First-principles data

Formula & System & Method & Remark & Mean Born effective charge of Nb [e] & Mean Born effective charge of Hf [e] & Mean Born effective charge of Zr [e] & Mean Born effective charge of Sr [e] & Mean Born effective charge of O [e] \\
\hline
tetragonal P42/nmc Hf$_{0.5}$Zr$_{0.5}$O$_{2}$ with Sr and Nb substituting 6.25% and 12.5% of the cations, respectively & stress-free, one quasi-random Hf13Zr13Nb4Sr2O64 cell & r2SCAN+rVV10 & the tetragonal cell is distorted, and is tetragonal only on average & 6.21 & 5.30 & 5.39 & 2.60 & -2.64 \\